Calculated properties

Q: What does DFT-LDA give for FeSbS4 (Cmmm, No. 65)?
A: The maximum spin magnetic moment on a single atom is 1.748 μB.

Q: What does r2SCAN meta-GGA give for BaCuNiF7 (C2, No. 5)?
A: The maximum spin magnetic moment on a single atom is 1.670 μB.

Task: estimate the r2SCAN meta-GGA result for BaAgNi2F7 (Imma).
Answer: maximum spin magnetic moment on a single atom 1.760 μB

Q: What does r2SCAN meta-GGA give for Zn4InMnO7 (P6_3/mmc, No. 194)?
A: The maximum spin magnetic moment on a single atom is 3.760 μB.

Q: What does r2SCAN meta-GGA give for Na3VP2O8 (C2/c, No. 15)?
A: The maximum spin magnetic moment on a single atom is 1.860 μB.

Task: estimate the r2SCAN meta-GGA result for La3Ga5VO14 (P321, No. 150).
Answer: maximum spin magnetic moment on a single atom 1.000 μB

Q: What does PBE+U give for MnCu2Nb2O8 (C2/c, No. 15)?
A: The maximum spin magnetic moment on a single atom is 4.590 μB.

Task: estimate the r2SCAN meta-GGA result for AgAuCoO2 (C2/c).
Answer: maximum spin magnetic moment on a single atom 2.610 μB

Task: estimate the LDA+U result for BaSrMn2O6 (P-6m2, No. 187) (AFM, alternating (0001) planes).
Answer: maximum spin magnetic moment on a single atom 2.886 μB

Task: estimate the r2SCAN meta-GGA result for Ba2FeSn2O7 (P-42_1m, No. 113).
Answer: maximum spin magnetic moment on a single atom 3.730 μB

Q: What does DFT-LDA give for Mn2SSe (C2/m, No. 12) (ε_[001] = -0.8%, uniaxial)?
A: The maximum spin magnetic moment on a single atom is 3.847 μB and the hole effective mass (harmonic mean over directions) is 0.213 m_0.

Q: What does PBE+U give for EuAlO2Br (C2/m, No. 12)?
A: The maximum spin magnetic moment on a single atom is 6.740 μB.